Compound	Space group	System	Method	Remark	Result	observed
MnSrBa2O6	#225	-	vdW-DF	-	magnetic moment per atom 0.12 μB/atom	-
Ag3Au2	#166	(0001)-oriented surface, 11.8-Å-thick slab	r²SCAN+SOC	-	DOS within ~0.2 eV of E_F 0.275 states/eV per atom	-
TaSi2C3	#119	-	PET-OMAD-S (machine-learned potential)	-	formation energy per atom 0.02 eV/atom	-
CuIr3La4	#25	neutral missing La atom (next to 4 Cu and 3 Ir), 32 atoms per supercell, pure elements as reference	PET-OMAD-S (machine-learned potential)	doubtful: it relaxed to a cell whose proportions differ from the given one's by over 8%	E_form 3.16 eV	-
AuCsSe3	#15	-	TASK	-	theoretical min. direct gap 2.322 eV	-
YbCdSn	P-62m	(10-10) surface, 19.4 Å film	mBEEF	-	work function 3.65 eV	-
Cu2NiRh	#119	(1 0 0)-oriented surface, 5.5-Å-thick slab	DFT-LDA	-	DOS within ~0.2 eV of E_F 1.514 states/eV per atom; DOS spin polarization near E_F -29.37 %; highest spin moment of any atom 0.439 Bohr magnetons	-
InSbSe3	-	neutral missing Sb atom in a sheet, supercell of 20 atoms	DFT-LDA	doubtful	work function 5.82 eV	-
Ga5InP3As3	#25	-	sX-LDA	-	theoretical largest gap near E_F 1.332 eV; theoretical energy of the lowest unoccupied state relative to the highest occupied state 1.332 eV	-
ZnPSeS2	-	neutral Se-on-P antisite in a sheet, 30-atom cell	r2SCAN meta-GGA	-	vertical distance between the top and bottom atoms 3.523 Å	-
SnNiMg14	#38	neutral missing Mg atom (site 1 of 7), supercell of 32 atoms	AM05	-	DOS within ~0.4 eV of E_F 0.410 states/eV per atom	-
TaZrHf3S10	#156	vanadium at the Hf position (site 2 of 3), 1 out of 9	rVV10	-	a-axis length 3.606 Å; c-axis length 29.19 Å; average of the 6 shortest interatomic distances from the doping site 2.453 Å; relative change in volume per atom -1.372 %	-
AgPd6Mn2	#12	(1 0 0)-oriented surface, 8.2-Å-thick slab	WC	not the ground state	work function 4.36 eV	-
GaInAsSb	#115	Pb at the Ga position, x_Pb = 25%	HSE06 hybrid DFT	-	theoretical energy of the lowest unoccupied state relative to the highest occupied state 0.000 eV	-
CoTiSi	#62	-	PET-OMat-S (machine-learned potential)	-	atomic volume 13.0 Å³ per atom	-
GaPtSr	#187	Hg at the Ga position, 1 out of 8	SCAN	doubtful: it includes the strain energy of another functional's geometry	substitution energy 0.69 eV	-
CuWTa2	#123	(1 1 0)-oriented surface, 11.5-Å-thick slab	PET-OMat-S (machine-learned potential)	-	surface energy per unit area 2.47 J/m^2	-
MoCa2O5	#5	(1 0 0)-oriented surface, 4.3-Å-thick slab	HSE06 hybrid DFT	-	surface energy per unit area 1.33 J/m^2	-
Hg3Cd4S5Se2	#8	P at the S position (site 4 of 5), 1 out of 15	r2SCAN meta-GGA	-	a-axis length 7.303 Å; b 4.216 Å; c-axis length 24.28 Å; average of the 4 shortest interatomic distances from the doping site 2.466 Å; relative change in volume per atom -0.183 %	-
Pd2Ni6PtFeMn2	#1	-	DFT (PBEsol)	-	magnetic moment per atom 1.21 μB/atom	-
GeS2 (germanium disulphide)	#14	-	DFT-LDA	-	hole effective mass (harmonic mean over directions) 0.638 m_0; Hill shear modulus 10.28 GPa; Young's modulus E in the Hill approximation 26.50 GPa; ν_H 0.289	GeS2 (amorphous): shear modulus 6.06 GPa (glass, listed for glass transition range), Young's modulus 20 GPa
AgCuNiSn	Ama2	Au substituting for Cu, 1 in 8	r2SCAN meta-GGA	-	substitution energy 0.07 eV	-
InRh4Hf3	#166	neutral missing Rh atom (8-fold site), 32 atoms per supercell, pure elements as reference	PET-OMAD-S (machine-learned potential)	-	E_form 1.67 eV	-
Al2Zr3O	#213	-	DFT (PBEsol)	without LO-TO splitting	maximum zone-center phonon frequency (no LO-TO splitting) 461 cm^-1	-
akimotoite (magnesium metasilicate)	-	Rh at the Mg position, 1 out of 14	HSE06 hybrid DFT	doubtful	theoretical largest gap near E_F 2.212 eV	undoped MgSiO3 (enstatite, Pbca): band gap 8.8 eV (300 K, normal-incidence specular reflectance)
Ge2O3	-	Se at the O position in a sheet, 1 out of 18	HSE06 hybrid DFT	doubtful	electron affinity 2.06 eV	-
Ga2ZnSc3	#164	-	vdW-DF3-opt1	-	DOS within ~0.4 eV of E_F 0.607 states/eV per atom	-
Ga6Te4SeS	-	atomically thin sheet	r²SCAN+D4	doubtful	electron affinity 3.64 eV	-
Ge3Si4	#166	-	HSE06 hybrid DFT	-	theoretical largest gap near E_F 0.980 eV; theoretical energy of the lowest unoccupied state relative to the highest occupied state 0.980 eV	-
Ni4CaAsP2	#123	neutral P-on-As antisite defect, supercell of 32 atoms	r²SCAN+SOC	-	DOS within ~0.4 eV of E_F 0.616 states/eV per atom	-
Bi2Sb4S3Te6	#8	atomically thin sheet, 2L	r²SCAN+D3(BJ)	-	CBM effective mass 0.17 m_0	-
CrW4NbN6	#187	neutral missing N atom (next to 6 W), supercell of 48 atoms	r2SCAN meta-GGA	not the ground state; doubtful: the cells may differ in a second way, such as a distortion that only some of them made, so their differences needn't come from the stated change	DOS within ~0.4 eV of E_F 0.376 states/eV per atom; DOS spin polarization near E_F 2.76 %; total spin magnetic moment of the cell 9.415 Bohr magnetons; highest spin moment of any atom 2.202 Bohr magnetons	-